Simulation summary

| formula | space group | case | method | mean radial displacement of the defect's first coordination shell (positive outward) [angstrom] | maximum change in position of a host atom [angstrom] |
|---|---|---|---|---|---|
| HgZnSeTe | P3m1 | neutral Zn vacancy (next to 3 Se and 1 Te), 32-atom cell | DFT (r2SCAN) | -0.037 | 0.190 |
| Cu5Zn6 | Immm, orthorhombic | neutral zinc-site vacancy (11-fold site), 33-atom simulation cell | DFT (PBEsol) | -0.074 | 0.235 |
| BaMo6Te6 | P-6, hexagonal | neutral molybdenum-site vacancy (site 1 of 2), 26-atom simulation cell | DFT (r2SCAN) | -0.039 | 0.101 |
| Sn4S5Te3 | P3m1, trigonal | neutral sulfur-site vacancy (site 3 of 5), 36-atom simulation cell | r2SCAN+D3(BJ) | 0.188 | 0.197 |